DFT results

Task: estimate the DFT-PBEsol result for CoCu3 (space group Pm-3m).
Answer: density 9.248 g/cm³, mean distance to the nearest neighbour 2.512 Å, lattice constant a 3.552 Å, mean distance from Cu to its 12 nearest neighbours 2.512 Å and mean distance from Co to its 12 nearest neighbours 2.512 Å

Q: What does DFT-PBE give for the (001) surface of Zr2GeSi3 (space group C2/m) (14.9 Å film)?
A: The density of states within about 0.2 eV of the Fermi level is 0.242 states/eV per atom.

Task: estimate the SevenNet-0 (machine-learned potential) result for AgCuSn (001) (space group I4/mmm) (t_film = 12.8 Å).
Answer: surface energy 0.3 J/m²

Q: What does DFT (LDA) give for a (010) film of NiGe (about 10 Å thick, with Pd for the outermost Ni)?
A: The work function is 5.0 eV.

Q: What does DFT-PBE give for an As_i⁰ center in Ga2NAs (space group P3m1) (relative to the pure elements, supercell of 36 atoms)?
A: The defect formation energy is 1.6 eV.

Task: estimate the DFT-PBEsol result for a N_i⁰ center in ZnSiN2 (zinc silicon nitride) (space group R3m) (supercell size: 28 atoms) (remark: doubtful: the moment doesn't fit the electron count, so bands are partly filled on this k-mesh).
Answer: net spin moment of the cell 0.509 μB and largest spin moment on one atom 0.052 μB

Q: What does DFT-PBE give for ordered YRe2Si0.5Ge0.5C (space group Amm2)?
A: The energy of formation is -0.4 eV per atom.

Q: What does DFT-r2SCAN give for S substituting for As in BaAgAs (space group P63/mmc) (1 in 8)?
A: The lattice constant a is 4.614 Å, the lattice constant c is 9.013 Å, the mean distance from the doped site to its 3 nearest neighbours is 2.760 Å and the change in volume per atom is -0.371 %.

Q: What does DFT-PBEsol give for AgAu (space group P4/mmm)?
A: The density of states within about 0.4 eV of the Fermi level is 0.262 states/eV per atom, the shear modulus (Hill average) is 35.03 GPa, the Young's modulus (Hill average) is 97.37 GPa and the energy of mixing from Ag and Au in the Fm-3m structure is -62.97 meV/atom.

Q: What does DFT-PBE give for a Li_i⁰ center in rock-salt rubidium bromide (supercell size: 32 atoms) (remark: doubtful)?
A: The net spin moment of the cell is 0.001 μB and the largest spin moment on one atom is 0.000 μB.

Task: estimate the DFT-PBEsol result for MnP-type palladium monosilicide (010) (t_film = 6.9 Å).
Answer: surface energy 1.6 J/m²

Q: What does DFT-PBE give for a V_Si⁰ center (site 3 of 4) in GeSi4C (space group P3m1) (supercell size: 24 atoms)?
A: The density of states within about 0.4 eV of the Fermi level is 0.199 states/eV per atom.

In experiments on GeTe (R3m), the formation enthalpy is -33.5 kJ/mol.
Q: What does PET-OMAD-S (machine-learned potential) give for cubic germanium(II) telluride?
A: The energy of formation is -0.1 eV per atom.

Task: estimate the DFT-PBE result for a (110) slab of Li2GaPTe (about 10 Å thick, orientation given in the ordered crystal's axes, with copper in place of the outermost lithium).
Answer: work function 4.9 eV

Experimentally, Pd3Fe (Pm-3m) has a = 3.852 Å (AuCu3 type, 296 K, ordered, about 12% Pd on Fe sites, neutron powder diffraction).
Q: What does DFT-PBEsol give for L12 Pd3Fe (space group Pm-3m)?
A: The lattice constant a is 3.832 Å.

Q: What does DFT-PBEsol give for a Ga_Si center (site 1 of 2) in ordered Ge0.25Si0.75O2 (space group Immm) (1-in-9 replacement)?
A: The substitution energy is 4.4 eV.

Q: What does PET-MAD-S 1.6 (machine-learned potential) give for Br substituting for S in TiSSe (space group P-3m1) (1 in 8) (remark: doubtful: it includes the strain energy of another functional's geometry)?
A: The substitution energy is -0.3 eV.

Q: What does DFT-PBE give for ordered In0.5Ga0.25Al0.25N (space group Pm)?
A: The density is 5.909 g/cm³, the mean distance to the nearest neighbour is 1.991 Å, the lattice constant a is 5.469 Å, the lattice constant b is 3.350 Å, the lattice constant c is 5.865 Å and the β of the conventional cell is 90.07 °.

Task: estimate the DFT-PBEsol result for ordered In0.25Al0.25Ga0.5As0.25P0.25Sb0.5 (space group Cm).
Answer: mean electron mass 0.04 electron masses

Task: estimate the DFT-r2SCAN result for a N_Se center in YSeH (space group P-6m2) (1-in-8 replacement) (remark: doubtful: the moment doesn't fit the electron count, so bands are partly filled on this k-mesh).
Answer: net spin moment of the cell 0.778 μB and largest spin moment on one atom 0.475 μB

Task: estimate the DFT-PBEsol result for Ga substituting for Sn (4-fold site) in Sn3N4 (space group I41/amd) (1 in 12).
Answer: net spin moment of the cell 0.979 μB and largest spin moment on one atom 0.139 μB

Q: What does DFT-PBE give for a V_Si⁰ center (8-fold site) in Sr5Si3 (space group Fmmm) (supercell size: 32 atoms)?
A: The density of states within about 0.4 eV of the Fermi level is 0.486 states/eV per atom.

Task: estimate the PET-MAD-S 1.6 (machine-learned potential) result for Zn2PI (11-20) (space group R3m) (t_film = 6.0 Å).
Answer: surface energy 0.4 J/m²

Task: estimate the r2SCAN+D3(BJ)-ATM result for theta-aluminum(III) oxide (100) (space group C2/m) (t_film = 17.4 Å).
Answer: ionization potential 7.1 eV